PBEsol+DMFT run on KTiS₂(112̄0) (R3m, No. 160), slab thickness = 3.5 Å (remark: doubtful: the cell's symmetry or starting geometry may have kept it from a lower structure) finished: highest long-lived on-site d-electron moment in the paramagnetic (PM) phase = 0.735 μB
PBEsol+DMFT run on Fe₅Co₃B₈ (Pmm2, No. 25), C_B center (site 6 of 8), 12.5% C doping finished: highest long-lived on-site d-electron moment in the paramagnetic (PM) phase = 0.729 μB, largest unscreened (instantaneous) d-shell local moment = 1.819 μB
PBEsol+DMFT run on YNiP₂(100) (I4̄m2, No. 119), slab thickness = 3.8 Å finished: highest long-lived on-site d-electron moment in the paramagnetic (PM) phase = 0.076 μB, largest unscreened (instantaneous) d-shell local moment = 0.978 μB, mass enhancement factor = 1.198
PBEsol+DMFT run on MnGaGe (P4/nmm, No. 129) finished: highest long-lived on-site d-electron moment in the paramagnetic (PM) phase = 1.827 μB, largest unscreened (instantaneous) d-shell local moment = 2.520 μB
PBEsol+DMFT run on Mn₃B₄ (Immm, No. 71) finished: highest long-lived on-site d-electron moment in the paramagnetic (PM) phase = 1.194 μB, largest unscreened (instantaneous) d-shell local moment = 2.181 μB, mass enhancement factor = 3.006
PBEsol+DMFT run on Fe13Ge3 (Pm-3m), Pd substituting for Fe (site 4 of 4), 7.69% Pd finished: highest long-lived on-site d-electron moment in the paramagnetic (PM) phase = 2.453 μB, largest unscreened (instantaneous) d-shell local moment = 2.676 μB
PBEsol+DMFT run on TaWMo₂(010) (Immm, No. 71), slab thickness = 4.5 Å finished: highest long-lived on-site d-electron moment in the paramagnetic (PM) phase = 0.140 μB, largest unscreened (instantaneous) d-shell local moment = 1.776 μB, mass enhancement factor = 1.071
PBEsol+DMFT run on W₃VS₄Se₄ (P3m1, No. 156), neutral v_W center (next to 6 Se), supercell size: 36 atoms finished: highest long-lived on-site d-electron moment in the paramagnetic (PM) phase = 0.523 μB, largest unscreened (instantaneous) d-shell local moment = 1.841 μB
PBEsol+DMFT run on NiTa₂O₆ (P4₂/mnm, No. 136), Sc_Ni center, 1-in-4 replacement finished: highest long-lived on-site d-electron moment in the paramagnetic (PM) phase = 1.874 μB, largest unscreened (instantaneous) d-shell local moment = 1.915 μB
PBEsol+DMFT run on CoNiCu₂ (C2/m, No. 12) finished: highest long-lived on-site d-electron moment in the paramagnetic (PM) phase = 1.213 μB, largest unscreened (instantaneous) d-shell local moment = 1.691 μB, mass enhancement factor = 3.043
PBEsol+DMFT run on MnS₂ (Pm, No. 6) finished: highest long-lived on-site d-electron moment in the paramagnetic (PM) phase = 2.704 μB, largest unscreened (instantaneous) d-shell local moment = 3.033 μB
PBEsol+DMFT run on LaPd2GaGe (P4/nmm) finished: highest long-lived on-site d-electron moment in the paramagnetic (PM) phase = 0.021 μB, largest unscreened (instantaneous) d-shell local moment = 0.763 μB, mass enhancement factor = 1.010